We ran BEEF-vdW on CrFe2Ru (space group P4mm) (remark: not the ground state; doubtful: it includes the strain energy of another functional's geometry) and found that its energy relative to the I4/mmm structure is -33.07 meV/atom.

We ran M06-SX on GaSe (space group F-43m, #216) (remark: doubtful: it includes the strain energy of another functional's geometry) and found that its energy relative to the I4/mmm structure is 319.8 meV/atom.

When zinc-blende SnTe is calculated with DFT-PBEsol, the energy relative to the I4/mmm structure is 287.8 meV/atom.

When La2TbAg (space group P4/mmm, #123) is calculated with HSE03 (remark: doubtful: it includes the strain energy of another functional's geometry), the energy relative to the I4/mmm structure is 10.40 meV/atom.